Simulation summary

| compound | symmetry | system | method | specific surface energy [J/m^2] |
|---|---|---|---|---|
| Bi3PtBa (010) surface | Pmn21 | 19.6 Å film | SevenNet-l3i5 (machine-learned potential) | 0.16 |